DFT results

one-shot HSE06 on r2SCAN+rVV10 orbitals and geometries gives a free-standing (100) film of 6 cation layers cut from rock salt (Fm-3m) MgO (bare) (remark: not checked against measurements) an E_surf (mean of both faces) of 1.0 J/m² and an energy relative to the bulk rock salt (Fm-3m) phase of 178.7 meV per cation. PBEsol predicts that Sc_Rh at the 1/2⟨110⟩ edge dislocation in Rh (rhodium metal) (No. 225) (Burgers vector 1/2⟨110⟩, line along ⟨112⟩, glide plane (111), one defect per 9.3 Å of line) (remark: the same calculation in r2SCAN missed its lab check in other metals) has a defect–dislocation interaction energy, with attraction counted as positive of 0.67 eV. r2SCAN+rVV10 gives a shorted capacitor of wurtzite GaN (0001) between Hf-ended HfN(111) electrodes (8 cation planes thick, rock-salt HfN strained to fit the film, single domain) (remark: the same calculation in HSE06 missed its lab check; an interface reacted; a band edge is near the Fermi level in r2SCAN+rVV10, so carriers may spill into the film; in GaN, electron barriers came out too high and hole barriers too low) an electron Schottky barrier height with polarization pointing away from the interface of 1.34 eV, an electron barrier Φe at the interface with positive bound polarization charge of 0.09 eV, a hole injection barrier at the electrode from which the polarization points away of 1.00 eV and a p-type SBH (polarization into the interface) of 2.25 eV. transition-state theory on HSE06-D3(BJ)//r2SCAN+rVV10 gives the etch step (*Ge)3GeH + CF2(g) → (*Ge)2GeH-CF2-*Ge (CF2 inserting into the Ge-Ge back bond) on hydrogen-terminated germanium (111) with one Ge-H bond per top-layer atom (1.25 nm² cell) (remark: r2SCAN+rVV10 missed its lab check on barriers) a common logarithm of the rate in s⁻¹ per empty site for crossing the barrier from the gas at 1 Torr and 25 °C of -13.1, a common logarithm of the rate in s⁻¹ per empty site for crossing the barrier from the gas at 1 Torr and 250 °C of -6.9, a common logarithm of the rate in s⁻¹ per empty site for crossing the barrier from the gas at 1 Torr and 600 °C of -3.5 and a decadic logarithm of the barrier-crossing rate constant in s⁻¹ from the adsorbed state at 25 °C of -4.7. PBE0-D3(BJ) gives the gas-phase reaction GeH2Et2 → GeH2Et + Et a Ge-C bond length to the leaving ligand in the reactant of 1.957 angstrom, a Σ(Wiberg-Mayer bond orders) to the leaving ligand of 0.93, a relaxed bond stiffness (inverse compliance) of the bond being cleaved of 250 N/m, a net charge on the dissociating ligand in the undissociated reactant from Bader analysis of -0.36 e and an electronic dissociation energy to unrelaxed fragments of 353 kJ/mol. HSE06-D3(BJ)//r2SCAN+rVV10 gives the reaction [C4H10N]H* + Ru(EtCp)2 → [C4H10N]Ru(EtCp)* + EtCpH (Ru(EtCp)2 = bis(ethylcyclopentadienyl)ruthenium) at a full inhibitor layer of butylamine (bound by BuNH2 → C4H11N*; 1.7 per nm²) on amorphous Si3N4 with 4.3×10¹⁴ cm⁻² NH2 and 4.3×10¹⁴ cm⁻² NH (1.16 nm² cell) (remark: not checked against measurements; a spectator ligand has slipped on or left its metal; its edge-sharing tetrahedra may be unusually reactive; one patch of a glass that a learned potential made; other bonds change too; the slab has a lower form) a reaction energy from the separated reactants to the adsorbed products of 2.33 eV. HSE06-D3(BJ)//r2SCAN+rVV10 gives the reaction O-H* + APTES → O-Si(OEt)2(C3H8N)* + EtOH (APTES = (3-aminopropyl)triethoxysilane) on OH-terminated amorphous HfO2 (6.7 OH nm⁻²) (1.19 nm² cell) (remark: r2SCAN+rVV10 missed its lab check on barriers; one patch of a glass that a learned potential made) a transition-state energy relative to the adsorbed state of 1.04 eV and an ETS − E(separated reactants) of -1.21 eV. r2SCAN+rVV10 gives a shorted capacitor of wurtzite GaN (0001) between Cr(110) electrodes (8 cation planes thick, bcc Cr strained to fit the film, single domain, at the interface that the polarization points toward) (remark: not checked against measurements; an interface reacted; the film reconstructed here) an interplanar distance from the film's interfacial cation layer to the nearest electrode plane of 2.40 angstrom, an electrode rumpling (first atomic layer) of 0.25 angstrom, an area-normalized Bader charge of the adjacent half-electrode of 0.78 e/nm², an average atoms-in-molecules (AIM) charge q(N) of the film's outermost nitrogen of -1.56 e and a largest outward offset of the film's N from its terminal cation layer of -0.71 angstrom. r2SCAN-D4//ωB97X-D3(BJ) predicts that gaseous ZnMe2 (name: dimethylzinc) (remark: not checked against measurements) has an adiabatic ionization energy of 8.74 eV. HSE06-D3(BJ)//r2SCAN+rVV10 predicts that the reaction [C2H3O2]* + HfCpCl3 → Cl* + [C2H3O2]Hf(C5H5)Cl2 (HfCpCl3 = trichloro(cyclopentadienyl)hafnium) at a full inhibitor layer of acetic acid (bound by AcOH + OH* → C2H3O2* + H2O; 3.4 per nm²) on OH-terminated amorphous SiO2 (4.1 OH nm⁻²) (1.45 nm² cell) (remark: not checked against measurements; an unconfirmed saddle; one patch of a glass that a learned potential made; the slab has a lower form) has an ETS − E(separated reactants) of 0.21 eV and a transition-state energy relative to the adsorbed state of 1.20 eV. PBEsol on rescaled r2SCAN geometries gives a substrate-free layer, 1.17 nm thick, parallel to the (110) plane of Nb (niobium) (No. 229) (5 atomic layers, 300 K, current along [1-1-1]) (remark: not checked against measurements) a ballistic electrical conductance per unit transverse length of 20.8 G₀/nm, a ballistic conductance per unit cross-sectional area of 1.39 ×10¹⁵ S/m², a specific ballistic conductance (G/A) divided by its bulk value of 0.723 and a bulk-normalized conductivity (CRTA, same τ as bulk) of 0.603. ωB97X-D3(BJ) predicts that the gas-phase protolysis Ni(CH2CHCH2)Cp + HCl → NiCpCl + CH3CHCH2 has a length of the first reactant's nickel–carbon bond undergoing reaction of 1.94 angstrom, a MBO of the reacting Ni–C bond in reactant 1 of 1.96, a q_Hirshfeld(Ni) in the first reactant of 0.10 e, a length of the reacting H–Cl bond in the second reactant of 1.28 angstrom and a Mayer bond order of the reacting H-Cl bond in the second reactant of 0.99.